Calculated properties

When AlH3(N(CH3)3) adsorbed on Al/Ni-terminated NiAl(110) precovered with 1.2 iPr-dad per nm² (1.64 nm² cell, iPr-dad: 1,4-diisopropyl-1,4-diazabutadiene) is calculated with optB88-vdW//rev-vdW-DF2 (remark: the same calculation in rev-vdW-DF2 missed its lab check on clean surfaces; the clean surface's cell may differ in width), the change in adsorption energy from the clean surface (positive if weaker) is 0.11 eV.
We ran r2SCAN+rVV10//rev-vdW-DF2 on CH3O adsorbed on Ru(10-15) precovered with 1.2 chd per nm² (1.69 nm² cell, chd: 1,3-cyclohexadiene) (remark: the same calculation in rev-vdW-DF2 missed its lab check on clean surfaces; the clean surface's cell may differ in width) and found that its change in adsorption energy from the clean surface (positive if weaker) is 0.13 eV.
We ran rev-vdW-DF2 on CH3 adsorbed on Mo(321) precovered with 1.2 C6H6 per nm² (1.67 nm² cell) (remark: this method missed its lab check on clean surfaces; the clean surface's cell may differ in width) and found that its change in adsorption energy from the clean surface (positive if weaker) is 0.04 eV.
When MoOCl2 adsorbed on silicon-terminated Mo3Si(110) after deposition of 17.7 at./nm² of silicon (slab cell with a surface area of 1.35 nm²) is calculated with RPBE//rev-vdW-DF2 (remark: the same calculation in rev-vdW-DF2 missed its lab check on clean surfaces; an adsorbed state may be short-lived; the search may have missed a lower arrangement of the layer), the change in adsorption energy from the clean surface (positive if weaker) is 0.28 eV.
When SiH3N(CH3)2 adsorbed on Ru/Si-terminated CsCl-type RuSi(110) precovered with 4.1 N(CH3)2 per nm² (slab cell with a surface area of 0.97 nm²) is calculated with RPBE//rev-vdW-DF2 (remark: the same calculation in rev-vdW-DF2 missed its lab check on clean surfaces; the surface itself rearranges; the layer rearranges into a higher form than its reference, and a lower one may exist; a pose with a barely broken bond is lower; an adsorbed state may be short-lived; it may split as it lands), the change in adsorption energy from the clean surface (positive if weaker) is 1.71 eV.
We ran r2SCAN+rVV10//rev-vdW-DF2 on adsorbed Ir(CH2CHCH2)3 on Ir(211) with preadsorbed O at 7.7 atoms/nm² (slab cell with a surface area of 1.82 nm²) (remark: the same calculation in rev-vdW-DF2 missed its lab check on clean surfaces; it binds differently on the clean surface) and found that its change in adsorption energy from the clean surface (positive if weaker) is 3.68 eV.
When Si2Cl6 adsorbed on the Ni/Si-terminated (111) surface of NiSi precovered with Ni at 7.8 nm⁻² (slab cell with a surface area of 1.16 nm²) is calculated with r2SCAN+rVV10//rev-vdW-DF2 (remark: the same calculation in rev-vdW-DF2 missed its lab check on clean surfaces; an adsorbed state may be short-lived; it binds differently on the clean surface), the change in adsorption energy from the clean surface (positive if weaker) is -0.89 eV.
We ran rev-vdW-DF2 on SiH3N(CH3)2 adsorbed on Ni-terminated δ-Ni2Si(100) (axes b < a < c) precovered with 2.9 CH2CHCH2 per nm² (1.05 nm² cell) (remark: this method missed its lab check on clean surfaces; the layer rearranges into a higher form than its reference, and a lower one may exist; it may split as it lands; an adsorbed state may be short-lived) and found that its change in adsorption energy from the clean surface (positive if weaker) is 0.91 eV.
When Si3H8 on the Si-terminated CoSi2(111) surface with a precoverage of 3.4 EtCp per nm² (slab cell with a surface area of 1.49 nm²) is calculated with r2SCAN+rVV10//rev-vdW-DF2 (remark: the same calculation in rev-vdW-DF2 missed its lab check on clean surfaces; the layer has a lower arrangement that the search missed; the clean surface's cell may differ in width), the change in adsorption energy from the clean surface (positive if weaker) is 0.06 eV.
We ran rev-vdW-DF2 on SiHCl2 adsorbed on the I-precovered (5.6 nm⁻²), Si-terminated (112) surface of tetragonal MoSi2 (slab cell with a surface area of 1.24 nm²) (remark: this method missed its lab check on clean surfaces; the surface itself rearranges; the layer rearranges into a higher form than its reference, and a lower one may exist; an adsorbed state may be short-lived; the search may have missed a lower arrangement of the layer) and found that its change in adsorption energy from the clean surface (positive if weaker) is 1.06 eV.
We ran rev-vdW-DF2 on H2 adsorbed on the Rh(211) surface with 2.2 preadsorbed EtCp ligands per nm² (slab cell with a surface area of 1.78 nm²) (remark: this method missed its lab check on clean surfaces; it may split as it lands; the search may have missed a lower arrangement of the layer; the clean surface's cell may differ in width; it binds differently on the clean surface) and found that its change in adsorption energy from the clean surface (positive if weaker) is 0.47 eV.
When Ti(N(CH3)2)4 adsorbed on Si-terminated C54-TiSi2(111) precovered with 5.5 I per nm² (slab cell with a surface area of 1.82 nm²) is calculated with optB88-vdW//rev-vdW-DF2 (remark: the same calculation in rev-vdW-DF2 missed its lab check on clean surfaces; the clean surface was searched harder than the layer; it binds differently on the clean surface), the change in adsorption energy from the clean surface (positive if weaker) is 1.00 eV.